Computed values

amorphous HfO2 with 6.7 OH per 100 Å² of surface, H2O adsorbed on a full inhibitor layer of butyl(dimethylamino)dimethylsilane (bound by SiMe2(nBu)(NMe2) + H* → SiC6H15* + C2H7N; 2.5 per nm²), 1.19 nm² cell, gas at 10 Pa | transition-state theory on optB88-vdW//r2SCAN+rVV10 (remark: r2SCAN+rVV10 missed its lab check on layers' densities and losses; one patch of a glass that a learned potential made) | log10 of the equilibrium site occupancy (fraction of sites) by the intact molecule at 250 °C, neglecting reactions -3.3
O-precovered Ru(0001) (θ = 0.25 ML, hcp hollows, 2×2 structure), tricarbonyl(trimethylenemethane)ruthenium adsorbed on a full inhibitor layer of (dimethylamino)trimethylsilane (bound by SiMe3(NMe2) → SiC3H9* + C2H6N*; 1.1 per nm²), 1.76 nm² cell | transition-state theory on optB88-vdW//r2SCAN+rVV10 (remark: not checked against measurements; the inhibitors move aside, over an unknown barrier; with estimated vibrations) | E_a(molecular desorption, 250 °C) in the Arrhenius rate law 1.38 eV | log10(k_des/s⁻¹) for molecular desorption at 150 °C 4.2 | log10(k_des/s⁻¹) for molecular desorption at 250 °C 7.4 | log10(k_des/s⁻¹) for molecular desorption at 350 °C 9.5
bare (111) face of copper, bis(ethylcyclopentadienyl)ruthenium adsorbed on a full inhibitor layer of 1,2-ethanedithiol (bound by ethanedithiol → C2H5S2* + ½ H2; 6.1 per nm²), less one molecule per cell,, 1.48 nm² cell, gas at 10 Pa | transition-state theory on r2SCAN+rVV10 (remark: not checked against measurements; the reference layer relaxed to a lower form; with estimated vibrations) | log10 of the equilibrium site occupancy (fraction of sites) by the intact molecule at 250 °C, neglecting reactions -7.2
bare (110) face of tungsten, reaction AlEt3 → C6H14Al* + H* (by C-H scission; AlEt3 = triethylaluminium) at a full inhibitor layer of aniline (bound by aniline → C6H6N* + ½ H2; 2.7 per nm²), 1.48 nm² cell | rev-vdW-DF2//r2SCAN+rVV10 (remark: not checked against measurements; the inhibitors move aside, over an unknown barrier) | final-state energy with products adsorbed, relative to reactants at infinite separation -0.66 eV
β-Si3N4(0001) with Cl and NH coverages of 6.0 and 6.0 nm⁻², reaction N-H* + RuO4 → N-RuO3(OH)*, 1.50 nm² cell, gas at 10 Pa | transition-state theory on r2SCAN+rVV10 (remark: this method missed its lab check on sticking probabilities; the product can fall back, so it assumes a further step that takes 1 s; with estimated vibrations) | log10 of the net rate per site in s⁻¹ at 150 °C, ignoring competing reactions -44.2 | log10 of the net rate per site in s⁻¹ at 250 °C, ignoring competing reactions -38.1 | log10 of the net rate per site in s⁻¹ at 350 °C, ignoring competing reactions -33.9 | log10 of the net rate per site in s⁻¹ at 450 °C, ignoring competing reactions -30.8
amorphous Al2O3 with 7.2 OH per nm², reaction O-H* + InCp → O-In* + CpH (InCp = (cyclopentadienyl)indium) at a full inhibitor layer of aniline (bound by aniline + OH* → C6H6N* + H2O; 4.5 per nm²), less one molecule per cell,, 1.11 nm² cell | ωB97M-V//r2SCAN+rVV10 (remark: not checked against measurements; one patch of a glass that a learned potential made; the slab has a lower form) | TS energy relative to separated reactants 0.47 eV | reaction barrier from the adsorbed state 0.96 eV | ΔE_TS = E_TS(with inhibitor) − E_TS(without inhibitor), best site on each surface 0.42 eV | final-state energy with products adsorbed, relative to reactants at infinite separation -0.91 eV | reaction energy from the separated reactants to the separated products -0.46 eV
model SiOCH: methylated a-SiO2, 2.8 Si-CH3 nm⁻², 1.4 OH nm⁻², reaction O-H* + Ru(tmm)(CO)3 → O-Ru(CO)3(tmm·H)* (Ru(tmm)(CO)3 = tricarbonyl(trimethylenemethane)ruthenium) at a full inhibitor layer of (3-aminopropyl)triethoxysilane (bound by APTES + H* → SiC7H18NO2* + C2H6O; 0.7 per nm²), 1.45 nm² cell | r2SCAN+rVV10 (remark: not checked against measurements; one patch of a glass that a learned potential made; the slab may have a lower form) | TS energy relative to separated reactants 0.95 eV | reaction barrier from the adsorbed state 1.61 eV | ΔE_TS = E_TS(with inhibitor) − E_TS(without inhibitor), best site on each surface 0.50 eV | final-state energy with products adsorbed, relative to reactants at infinite separation -0.12 eV
amorphous MoO3 with 4.1 OH per nm² (a model of molybdenum's native oxide), reaction O-H* + MoO2Cl2 → O-MoO2Cl* + HCl at a full inhibitor layer of acetic acid (bound by AcOH + OH* → C2H3O2* + H2O; 4.1 per nm²), less one molecule per cell,, 1.46 nm² cell, gas at 10 Pa | transition-state theory on ωB97M-V//r2SCAN+rVV10 (remark: not checked against measurements; a structure isn't fully relaxed; from a constrained structure, not a true saddle; one patch of a glass that a learned potential made; the reference layer relaxed to a lower form; with estimated vibrations) | Arrhenius activation energy of the surface reaction starting from the adsorbed state at 400 °C 0.44 eV | log10 of the surface reaction rate constant relative to the adsorbed state, k in s⁻¹, T = 400 °C 9.9 | base-10 logarithm of the reactive sticking coefficient, 400 °C -3.6
TiN(111) surface with 1 ML of F at the lattice positions of the next N layer, reaction F* + HfCp(NMe2)3 → NMe2* + Hf(C5H5)F(NMe2)2 (HfCp(NMe2)3 = (cyclopentadienyl)tris(dimethylamido)hafnium), 0.93 nm² cell | RPBE//r2SCAN+rVV10 (remark: not checked against measurements) | final-state energy with products adsorbed, relative to reactants at infinite separation 1.54 eV | reaction energy from the separated reactants to the separated products 1.00 eV | gaseous product desorption energy -0.54 eV
bare NiAl(110), (cyclopentadienyl)tris(dimethylamido)hafnium adsorbed, 0.92 nm² cell, gas at 10 Pa | transition-state theory on rev-vdW-DF2//r2SCAN+rVV10 (remark: not checked against measurements; crowded by its periodic images) | log10 of the equilibrium site occupancy (fraction of sites) by the intact molecule at 250 °C, neglecting reactions -8.7
bare (0001) face of cobalt, reaction Co(CO)3(NO) → O* + C3CoNO3*, 0.84 nm² cell, gas at 10 Pa | transition-state theory on rev-vdW-DF2//r2SCAN+rVV10 (remark: this method missed its lab check on sticking probabilities; with estimated vibrations) | Arrhenius activation energy of the surface reaction starting from the adsorbed state at 250 °C 0.56 eV | log10 of the surface reaction rate constant relative to the adsorbed state, k in s⁻¹, T = 250 °C 7.4 | base-10 logarithm of the reverse rate coefficient in s⁻¹ at 250 °C -10.0 | base-10 logarithm of the reactive sticking coefficient, 250 °C 0.0
bare W-terminated (0001) surface of WC, reaction Ru(EtCp)2 → C14H17Ru* + H* (by C-H scission; Ru(EtCp)2 = bis(ethylcyclopentadienyl)ruthenium) at a full inhibitor layer of (dimethylamino)trimethylsilane (bound by SiMe3(NMe2) → SiC4H12N* + CH3*; 1.1 per nm²), 0.88 nm² cell | r2SCAN+rVV10 (remark: not checked against measurements) | final-state energy with products adsorbed, relative to reactants at infinite separation -1.22 eV
chlorine-passivated Si0.5Ge0.5(100)-(2×1) surface with a single Cl on every dimer atom, reaction Cl* + Si3H8 → SiH3* + SiH2(SiH3)Cl, 1.22 nm² cell, gas at 10 Pa | transition-state theory on r2SCAN+rVV10 (remark: this method missed its lab check on sticking probabilities; a lower path may exist; one random arrangement of the alloy; with estimated vibrations) | log10 of the prefactor of the reaction from the adsorbed state in s⁻¹ at 250 °C 10.8 | log10 of the surface reaction rate constant relative to the adsorbed state, k in s⁻¹, T = 250 °C -6.5
bare (111) face of iridium, reaction [C5H14NSi]* + MoO2Cl2 → Cl* + [C5H14NSi]MoO2Cl* at a full inhibitor layer of (dimethylamino)trimethylsilane (bound by SiMe3(NMe2) → SiC5H14N* + ½ H2; 1.9 per nm²), 1.59 nm² cell | r2SCAN+rVV10 (remark: an unconfirmed saddle) | Mo–N distance of the forming or breaking bond in the activated complex 2.23 Å | Mo–Cl distance of the forming or breaking bond in the activated complex 3.03 Å | Cl–Ir distance of the forming or breaking bond in the activated complex 3.70 Å
wurtzite CoO(0001) with 5.7 bridging OH per nm² (a model of cobalt's native oxide), bis(ethylcyclopentadienyl)ruthenium adsorbed on a full inhibitor layer of (dimethylamino)trimethylsilane (bound by SiMe3(NMe2) + H* → SiC3H9* + C2H7N; 2.8 per nm²), less one molecule per cell,, 1.40 nm² cell | HSE06-D3(BJ)//r2SCAN+rVV10 (remark: not checked against measurements) | molecular adsorption energy, E(surface + molecule) − E(surface) − E(molecule) -1.06 eV
model Ru native oxide: disordered RuO2 overlayer on Ru(0001), 3.8 OH per nm², reaction C4H12NSi* + H2 → C4H13NSi + H* at a full inhibitor layer of bis(dimethylamino)dimethylsilane (bound by SiMe2(NMe2)2 + H* → SiC4H12N* + C2H7N; 1.9 per nm²), 1.57 nm² cell, gas at 10 Pa | transition-state theory on optB88-vdW//r2SCAN+rVV10 (remark: r2SCAN+rVV10 missed its lab check on layers' densities and losses; its electronic state is in doubt; one patch of a glass that a learned potential made; the reference surface relaxed to a lower form; with estimated vibrations) | log10 of the surface reaction rate constant relative to the adsorbed state, k in s⁻¹, T = 250 °C -7.9